Within DFT-r2SCAN, interstitial sulfur (Sᵢ) in Ti₃ZnN [Cmcm, no. 63] is found to have a change of the cell's net moment with one S atom added of 0.00 μB.